DFT-r2SCAN gives orthorhombic Ti₃VN₄ (space group Cmmm) a magnetization M of 0.00 μB/atom.
r²SCAN+U predicts that jacobsite (MnFe₂O₄) has a magnetization M of 0.71 μB/atom. As measured, it has a saturation moment per atom of 0.641 μB (spinel, polycrystal, 4.1 K, quenched from 1150 C).